{"compound": "Au8Ag3", "system": "slab cut parallel to the (100) plane, ~13 Å thick ({510} of the parent cubic lattice)", "method": "TM", "density of states within about 0.2 eV of the Fermi level [states/eV per atom]": 0.273}
{"compound": "La2CoMnO6", "space_group": "P21/c", "system": "(010) surface, 8.1 Å film", "method": "HSE", "magnetic moment [μB per atom]": 0.60}
{"compound": "LiSnS2", "space_group": "R-3m", "system": "neutral native lithium interstitial (Li_{i}), 28-atom cell, μi = μi(pure element)", "method": "HSE", "remark": "doubtful: it includes the strain energy of another functional's geometry", "formation energy [eV]": -2.06}
{"compound": "Ba5Rh2Au", "space_group": "Fmmm", "system": "neutral Rh interstitial, 32-atom cell, from the pure elements", "method": "r2SCAN+SOC", "remark": "doubtful: it includes the strain energy of another functional's geometry", "formation energy [eV]": 0.35}
{"compound": "Hf3TiSe8", "system": "neutral hafnium vacancy (V_{Hf}) (site 2 of 2) in a sheet, 36-atom cell, μi = μi(pure element)", "method": "r²SCAN", "formation energy [eV]": 8.14}
{"compound": "NpO2F2", "space_group": "R-3m", "method": "HSE", "largest spin moment on one atom [μB]": 1.119}
{"compound": "La2Rh4GaAs3", "space_group": "C222", "method": "TM", "density of states within about 0.4 eV of the Fermi level [states/eV per atom]": 0.652}
{"compound": "RuCo2Ni(11-20) slab", "space_group": "P-6m2", "system": "d_slab = 6.4 Å", "method": "r²SCAN", "calculated band gap [eV]": 0.00}
{"compound": "Bi2Ti2O7", "space_group": "C2/m", "method": "SevenNet-0 (machine-learned potential)", "volume [Å³ per atom]": 15.9}
{"compound": "α-titanium", "system": "substitutional iridium impurity (Ir_{Ti}), 1 of 36 replaced", "method": "GGA-PBEsol", "density of states within about 0.4 eV of the Fermi level [states/eV per atom]": 1.330}
{"compound": "Rb2Cs2Au8AsP3", "space_group": "C222", "method": "r²SCAN", "volume [Å³ per atom]": 33.4}
{"compound": "Sn2GeSi", "space_group": "Ama2", "system": "(100) surface, 8.5 Å film, hydrogen-capped", "method": "r²SCAN", "electron affinity [eV]": 3.56}
{"compound": "BaPtAl2", "space_group": "Cmcm", "method": "r²SCAN", "lattice constant a [Å]": 4.281, "lattice constant b [Å]": 12.44, "lattice constant c [Å]": 7.351}
{"compound": "Sr2CaAg2Al7", "space_group": "C2/m", "system": "Zn substituting for Al (6-fold site), 1 in 21", "method": "PET-MAD-S 1.6 (machine-learned potential)", "substitution energy [eV]": 0.07}
{"compound": "Na2YTlBr6", "space_group": "R3", "method": "r2SCAN+rVV10", "calculated widest gap near the Fermi level [eV]": 4.176, "calculated gap between filled and empty levels [eV]": 4.176}
{"compound": "Y2ZrInC", "space_group": "P4/mmm", "method": "GGA-PBEsol", "density of states within about 0.4 eV of the Fermi level [states/eV per atom]": 0.442}
{"compound": "ReAu5", "space_group": "Amm2", "method": "r²SCAN", "magnetic moment [μB per atom]": 0.36}
{"compound": "ZrTeSe", "space_group": "Cm", "method": "DFT-LDA", "density of states within about 0.4 eV of the Fermi level [states/eV per atom]": 0.331}
{"compound": "2H-niobium diselenide", "system": "tellurium atom occupying a niobium lattice site (Te_{Nb}), 1 of 8 replaced", "method": "rVV10", "substitution energy [eV]": 3.64}
{"compound": "Cs2AuP", "space_group": "Cmcm", "method": "r²SCAN", "bulk modulus [GPa]": 19}
{"compound": "Tl2PdClBr3", "space_group": "Amm2", "system": "neutral Cl-on-Tl antisite, 28-atom cell", "method": "r²SCAN", "calculated widest gap near the Fermi level [eV]": 0.687, "calculated gap between filled and empty levels [eV]": 0.687}
{"compound": "InGa3BP5", "space_group": "R3m", "system": "(11-20) surface, 3.8 Å film", "method": "GGA-PBEsol", "electron affinity [eV]": 3.90}
{"compound": "Y5PdAl4", "space_group": "P4/mmm", "system": "neutral yttrium antisite on the aluminum site (Y_{Al}) (8-fold site), 40-atom cell, μi = μi(pure element)", "method": "GGA-PBEsol", "formation energy [eV]": 1.65}
{"compound": "SrPdSi3(100) slab", "space_group": "I4mm", "system": "d_slab = 8.5 Å", "method": "r²SCAN", "remark": "doubtful", "density of states within about 0.2 eV of the Fermi level [states/eV per atom]": 0.337}